DFT results

compound	symmetry	case	theory	remark	result
diamond cubic Si	Fd-3m	interstitial Cd, net spin 1 μB at charge +1 and 0 μB at charge 0, in a metastable form at charge 0	r2SCAN	one charge is never the lowest (negative U); such barriers missed their lab check, and real ones can be far lower	Marcus electron-capture barrier, q = +1 1.35 eV
2H-WSe2	P63/mmc	Bi on W's site	G0W0 from r2SCAN + r2SCAN+rVV10 relaxation energies	spin-orbit coupling matters here, and is left out; a lower state may be missing; not converged with the cell's size; not checked against measurements	(0/−1) level relative to the valence band maximum 0.56 eV
Σ31 (651)[-111] symmetric tilt grain boundary in bcc W	-	-	PBEsol	not checked against measurements	ideal work of separation 5.26 J m⁻²
the gas-phase dissociative electron attachment e⁻ + BMe(OH)2 → B(OH)2⁻ + CH3	-	-	r2SCAN-D4//ωB97X-D3(BJ)	not checked against measurements	minimum energy thermochemically required for the reaction at 0 K 3.87 eV
C dopant at the fcc-Cu Σ19[1-10](331) STGB	-	1.11 nm² per solute atom	r2SCAN	this method missed its lab check	min E$_{seg}$ vs. interstitial solute in bulk Cu (E$_{seg}$ < 0: segregation favored) -0.95 eV
bare Mo(110) slab	-	(cyclopentadienyl)tris(dimethylamido)hafnium adsorbed, simulation cell cross-section 1.12 nm²	rev-vdW-DF2//r2SCAN+rVV10	this method missed its lab check on desorption	molecular adsorption energy (negative if bound) -2.89 eV
polar orthorhombic (Pca21) ZrO2 with Gd on 12.5% of the cation sites and Ta on 12.5% of the cation sites	-	stress-free, one quasi-random Zr24Gd4Ta4O64 cell, single domain, axis 1 the long one and 3 along the polarization as counted from fluorite	HSE06	not checked against measurements	stiffness tensor element c$_{44}$ 80 GPa; stiffness tensor element c$_{55}$ 59 GPa; stiffness tensor element c$_{66}$ 106 GPa
F⁻-induced scission of the Ti–O bond of Ti(OH)$_{3}$-OSi(OH)$_{3}$ (a model cluster for Ti silicate) in water	-	extra explicit waters: 3, etchant: 1 M, path: new group binds to the metal first	ωB97M-V/SMD//B3LYP-D4	this method missed its lab check; the metal has fewer neighbors than in many solids, so may react far more easily than its film; the metal may hold too few waters; ωB97M-V's barriers on metals are below measured ones; forms with a further bridge, which can be much lower, were left out	in vacuo electronic energy contribution to the free energy of activation at 25 °C 83.9 kJ mol⁻¹; implicit solvation term in ΔG‡ (25 °C) -31.5 kJ mol⁻¹; zero-point vibrational energy (ZPVE) contribution to the Gibbs energy of activation at 25 °C -11.9 kJ mol⁻¹; thermal enthalpy term in the activation free energy at 25 °C -4.4 kJ mol⁻¹; entropy correction (-TΔS) to the Gibbs activation energy at 25 °C 9.9 kJ mol⁻¹
SiH$_{3}$I* → SiH$_{3}$* + I* on Si-terminated C54-TiSi$_{2}$(111) (15.4 preadsorbed Si/nm²)	-	cell cross-section 1.36 nm^2	harmonic transition-state theory on optB88-vdW//rev-vdW-DF2	the same calculation in rev-vdW-DF2 missed its lab check on clean surfaces' barriers; the surface itself rearranges; the layer rearranges into a lower form than its reference; the layer is metastable	log10 of the reverse rate coefficient in s⁻¹ per surface site at 300 °C, for unit coverages of the reacting species -6.4
gas-phase dissociation SiH3(OPh)⁻ → SiH2(OPh) + H⁻	-	-	ωB97M-V//ωB97X-D3(BJ)	not checked against measurements; the ion is at best metastable	dissociation energy at 0 K 2.44 eV
the aqueous oxidation of the Si-Si bond of Si(SiH3)2(OH)-SiH3 (a cluster model of silicon) by peracetic acid	-	3 further explicit waters, etchant at 1 mol/L, multistep oxidation	DLPNO-CCSD(T)/CBS//B3LYP-D4 plus ωB97M-V/SMD solvation	this method missed its lab check	ΔG of the reactant complex vs. separated reactants (25 °C) 23.4 kJ mol⁻¹; ΔG of TS1 for Si-O bond formation at 25 °C with respect to the separate reactants 98.8 kJ mol⁻¹; relative Gibbs energy of the intermediate adduct (25 °C, separated reactants taken as zero) 86.2 kJ mol⁻¹; Gibbs energy at 25 °C of the 2nd TS (forming bond Si–O, breaking bonds Si–Si and O–O) minus that of the separated reactants 90.4 kJ mol⁻¹; free energy of the product complex with respect to the isolated reactants at 25 °C -508.7 kJ mol⁻¹
a-InGaZnO$_{4}$ (low density, 5.53 g/cc)	-	O atom (of a hydroxyl; neighbours Zn at 2.09 Å (which has 4 O), Ga at 2.11 Å (5 O), In at 2.15 Å (5 O); H at 0.993 Å; 0.99 Å from the defect) at interstitial H (charge +1; as a hydroxyl; nearest metals Zn at 2.5 Å, In at 2.6 Å, Zn at 2.6 Å, Ga at 2.7 Å and Zn at 2.9 Å), 1 eV broadening, energies calibrated against the measured ZnO peak	r2SCAN with a full core hole	not checked against measurements; a learned potential made the glass; the structure isn't a minimum in HSE06; includes a lasting rearrangement of the glass	cross section at the 1st of 3 maxima in the O K-edge NEXAFS spectrum 0.75 Mb; oxygen K-edge photoabsorption cross section at peak 2 of 3 1.41 Mb; O K-edge absorption cross section at the 3rd of 3 peaks 0.62 Mb